r2SCAN+rVV10 gives the reaction Ru(EtCp)(dmpd) → C14H19Ru* + H* (by C-H scission; Ru(EtCp)(dmpd) = (2,4-dimethylpentadienyl)(ethylcyclopentadienyl)ruthenium) on clean copper (111) surface (0.88 nm² cell) (remark: not checked against measurements) a reaction energy (from the separated reactants to the adsorbed products) of -1.04 eV. RPBE//r2SCAN+rVV10 predicts that the reaction HfCl4 → HfCl3* + Cl* on clean NiAl(110) (0.92 nm² cell) (remark: not checked against measurements) has a reaction energy (from the separated reactants to the adsorbed products) of 0.34 eV. optB88-vdW//rev-vdW-DF2 gives the reaction Me-amd* → CH3NC(CH2)NCH3* + H* on Ru(10-11) (Me-amd: N,N'-dimethylacetamidinate) (remark: not checked against measurements) a reaction energy (each species adsorbed separately) of -0.06 eV. optB88-vdW//rev-vdW-DF2 predicts that the surface step Al(Me-amd)(CH3)2* → Al(CH3)2* + Me-amd* on the Al/Ir-terminated IrAl(110) surface (Me-amd: N,N'-dimethylacetamidinate) (remark: this method puts whole depositions too far uphill) has a reaction energy (each species adsorbed separately) of 0.16 eV. r2SCAN+rVV10//rev-vdW-DF2 predicts that the dissociation step *CH3C(CH2)(CH3)N → *CH3C(CH3)N + *CH2 on the (111) facet of Mo (remark: not checked against measurements) has a reaction energy (each species adsorbed separately) of -0.06 eV. HSE06-D3(BJ)//r2SCAN+rVV10 predicts that the reaction O-H* + ZrCp(NMe2)3 → O-Zr(C5H5)(NMe2)2* + HNMe2 (with further changes of bonds; ZrCp(NMe2)3 = (cyclopentadienyl)tris(dimethylamido)zirconium) on amorphous SiO2 film surface with an areal OH density of 4.1/nm² (1.45 nm² cell) (remark: not checked against measurements; one patch of a glass that a learned potential made; the gaseous product is hardly bound there; the slab has a lower form) has a reaction energy (from the separated reactants to the adsorbed products) of -2.08 eV. HSE06-D3(BJ)//r2SCAN+rVV10 predicts that the reaction Si-H* + SiHCl3 → Si-Cl* + SiH2Cl2 on Si0.5Ge0.5(100)-(2×1) with the dangling bond of each dimer atom saturated by one H (1.22 nm² cell) (remark: not checked against measurements; one random arrangement of the alloy) has a reaction energy (from the separated reactants to the adsorbed products) of -0.41 eV, a reaction energy (from the separated reactants to the separated products) of -0.06 eV and a desorption energy of the gaseous product of 0.36 eV. RPBE//rev-vdW-DF2 predicts that Ta(C2H4)F4* dissociation to TaF4* + C2H4* on Al3Ta(110)-Al (remark: this method puts whole depositions too far uphill) has a reaction energy (each species adsorbed separately) of 0.33 eV. HSE06-D3(BJ)//r2SCAN+rVV10 gives the reaction H* + H* → H2(g) (recombinative desorption) at neighbouring atoms of two dimers in one row (Si-H and Si-H) on H-covered Si(001)-2×1, calculated in a cell of four dimers (1.18 nm² cell) (remark: not checked against measurements) a reaction energy (to the separated products) of 2.33 eV, a reaction energy (to the adsorbed products, before desorption) of 2.25 eV and a desorption energy of the gaseous product of 0.08 eV. PBE0-D3(BJ) on r2SCAN+rVV10 geometries predicts that the reaction Si-C + NH3 → Si-NH2 + H-C of one molecule with one Si-C bond in hybrid organosilica glass (SiCOH) with CH2 substituted for one in four bridging oxygens (simulation cell Si32C16O48H32) (at one 1.85 Å bond picked as typical, with the attacked Si bonded to 2 O and 2 C, and the leaving C to 2 H and 2 Si at angles of 110°, 110° and 111° to the bond) (remark: the same calculation in r2SCAN+rVV10 missed its lab check on reaction energies; the glass is a bond-switching model) has a reaction energy (from the free gas and the empty glass, negative if favourable) of 0.17 eV. rev-vdW-DF2 predicts that the reaction Rh(EtCp)(CO)* → Rh(CO)* + (EtCp)* on Rh(111) (remark: this method puts whole depositions too far uphill) has a reaction energy (each species adsorbed separately) of -0.03 eV. r2SCAN+rVV10 gives the reaction [C5H7O2]* + Ru(tmm)(CO)3 → [C5H7O2]Ru(tmm)(CO)2* + CO (Ru(tmm)(CO)3 = tricarbonyl(trimethylenemethane)ruthenium) at a full inhibitor layer of acetylacetone (enol) (bound by Hacac + OH* → C5H7O2* + H2O; 2.8 per nm²), less one molecule per cell, on Cu2O(100) with 5.6 bridging OH per nm² (a model of copper's native oxide) (1.43 nm² cell) (remark: not checked against measurements; the separated products may be too high) a reaction energy (from the separated reactants to the separated products) of 1.05 eV. RPBE//r2SCAN+rVV10 gives the reaction C2H3O2* → CH3* + CO2 at a full inhibitor layer of acetic acid (bound by AcOH → C2H3O2* + ½ H2; 5.6 per nm²) on clean TiN(100) (1.78 nm² cell) (remark: r2SCAN+rVV10 missed its lab check on layers' densities and losses) a reaction energy (to the adsorbed products) of 2.24 eV, a reaction energy (to the separated products) of 1.84 eV and a desorption energy of the gaseous product of -0.40 eV. optB88-vdW//rev-vdW-DF2 gives CHCHCHCHCH* dissociation to CHCHCH* + C2H2* on CoSi2(111)-Si (remark: not checked against measurements) a reaction energy (each species adsorbed separately) of -0.11 eV. RPBE//rev-vdW-DF2 predicts that the reaction AlH2(acac)* → AlH(acac)* + H* on Ir(111) (acac: acetylacetonate) (remark: this method puts whole depositions too far uphill; a bond is so stretched that an adsorbate may be little more than its pieces) has a reaction energy (each species adsorbed separately) of 0.04 eV. r2SCAN on r2SCAN+rVV10 geometries gives the reaction Si-O + NH3 → Si-NH2 + H-O of one molecule with one Si-O bond in MgSiO3 glass (at one 1.61 Å bond picked as typical, with the attacked Si bonded to 4 O, and the leaving O to 1 Si and 3 Mg at angles of 82°, 99° and 113° to the bond) (remark: the same calculation in r2SCAN+rVV10 missed its lab check on reaction energies; a learned potential made the glass; other bonds change too; the search is unsure in glasses with a metal; the attacked bond doesn't fully break) a reaction energy (from the free gas and the empty glass, negative if favourable) of 1.66 eV. r2SCAN+rVV10//rev-vdW-DF2 predicts that the reaction SiBr2CH3* → CH3* + SiBr2* on Si-terminated TaSi2(10-12) (remark: not checked against measurements) has a reaction energy (each species adsorbed separately) of 0.06 eV. r2SCAN+rVV10 predicts that the etch step *Hf + *OH + HI(g) → *Hf-I + H2O(g) (HI turning OH into H2O) on OH-terminated a-HfO2, 6.7 OH/nm² (1.19 nm² cell) (remark: not checked against measurements; one patch of a glass that a learned potential made) has a reaction energy (from the separated reactants to the separated products) of -0.55 eV, a reaction energy (from the separated reactants to the separated products, at the best site found) of -0.65 eV, a reaction energy (from the separated reactants to the adsorbed products, before desorption) of -1.40 eV and a desorption energy of the gaseous product of 0.85 eV. rev-vdW-DF2 gives CHCHCHCHC* + O* → CHCHCCHC* + OH* on Co(0001) (remark: not checked against measurements) a reaction energy (each species adsorbed separately) of 0.38 eV. r2SCAN+rVV10//rev-vdW-DF2 gives the reaction NbH3(Cp)* → NbH2(Cp)* + H* on Si-terminated NbSi2(10-12) (remark: this method puts whole depositions too far uphill; the surface itself rearranges) a reaction energy (each species adsorbed separately) of -0.65 eV. RPBE//rev-vdW-DF2 gives the reaction CH3NH2* → CH3NH* + H* on Al-terminated θ-CuAl2(001) (remark: not checked against measurements) a reaction energy (each species adsorbed separately) of -0.15 eV. HSE06-D3(BJ)//r2SCAN+rVV10 gives the reaction O-H* + SiMe2(NMe2)2 → O-SiMe2(NMe2)* + HNMe2 (SiMe2(NMe2)2 = bis(dimethylamino)dimethylsilane) on amorphous Al2O3 film surface with an areal OH density of 7.2/nm² (1.11 nm² cell) (remark: not checked against measurements; one patch of a glass that a learned potential made; the gaseous product is hardly bound there; the slab has a lower form) a reaction energy (from the separated reactants to the adsorbed products) of -0.74 eV. rev-vdW-DF2 gives AlCl2* dissociation to AlCl* + Cl* at the (110) surface of tungsten (remark: this method puts whole depositions too far uphill; a pose with a barely broken bond is lower) a reaction energy (each species adsorbed separately) of -0.63 eV. r2SCAN+rVV10//rev-vdW-DF2 gives CH3NH* dissociation to CH3* + NH* on NiSi2(111)-Si (remark: not checked against measurements) a reaction energy (each species adsorbed separately) of 0.17 eV.